Simulation summary

r²SCAN + SOC run on SnNiSc (Pnma, orthorhombic), crystal structure from r2SCAN, cell edges b, a, c in order of increasing length finished: ballistic conductance per area (across the (001) plane) = 0.312 ×10¹⁵ S/m², ballistic conductance per area (across the (100) plane) = 0.413 ×10¹⁵ S/m², ballistic conductance per area (across the (010) plane) = 0.504 ×10¹⁵ S/m², ballistic conductance per area (across the (110) plane) = 0.478 ×10¹⁵ S/m², ballistic conductance per area (across the (101) plane) = 0.383 ×10¹⁵ S/m², ballistic conductance per area (across the (011) plane) = 0.467 ×10¹⁵ S/m²
PBE0-D3(BJ)//ωB97X-D3(BJ) run on gas-phase dissociative electron attachment e⁻ + Rh(hfac)(C2H4)2 → Rh(C2H4)2 + hfac⁻, hfac: hexafluoroacetylacetonato (remark: not checked against measurements) finished: thermochemical threshold energy at 0 K = 0.02 eV
r²SCAN+rVV10 run on clean GaN(0001)-(2×2) surface with Ga adatoms, reaction PH3(g) → PH2* + H* (dissociative adsorption; PH2 goes to the Ga rest atom and H to the Ga adatom) at an adatom and the nearest rest atom (bare Ga and bare Ga), periodic surface cell, 1.05 nm² finished: Bader charge of the reacting P atom at the transition state = 0.83 e, Bader charge of the reacting H atom at the transition state = -0.11 e
DFT (r2SCAN) run on GaN in the flat-layer P6_3/mmc-type hexagonal structure (planarity imposed), 33.3% of cation sites occupied by Nd, fully relaxed, single Ga32Nd16N48 SQS (remark: not checked against measurements) finished: energy relative to the wurtzite phase = 294.3 meV per formula unit
DFT-PBEsol run on α-cristobalite SiO2(101) slab bearing 4.9 single silanols (≡Si-OH) per square nanometer of surface, band of the O-H stretch of OH bonded to Hf (the 2nd highest in wavenumber of 3 such; one mode per cell) at the reacting site before the step Hf-O-H* + SiCl4 → Hf-O-SiCl3* + HCl (earlier: HfCl4 binds at O-H and loses Cl as HCl, then H2O replaces the grafted group's Cl with OH, releasing HCl (three times)), supercell cross-section 1.6 nm² finished: mean length of the stretching bonds = 0.969 Å
a collision-limit estimate on r²SCAN-D4//PBE0-D3(BJ) with Lindemann falloff run on gas-phase reaction NHCHCHNH → NHCHCNH + H (remark: not checked against measurements) finished: log10 of an upper bound on the rate constant in s⁻¹ (300 °C, in 100 Pa of N2) = -15.6
r²SCAN+rVV10 run on a shorted capacitor of polar (Pca21) Hf0.5Zr0.5O2 (111) between N-ended WN(0001) electrodes, 6 cation planes thick, ordered alloy, NiAs-type WN strained to fit the film, abrupt single-domain model, polarization counted from cubic fluorite (remark: not checked against measurements; an electrode reconstructed) finished: out-of-plane polarization in the film's middle as a share of the bulk's = 117 %
B2GP-PLYP-D3(BJ)//ωB97X-D3(BJ) run on gas-phase dissociative ionization e⁻ + GeMe(OMe)2 → GeMe(OMe) + OCH3⁺ (rearranged) + 2 e⁻ (remark: not checked against measurements) finished: thermochemical threshold energy at 0 K = 9.35 eV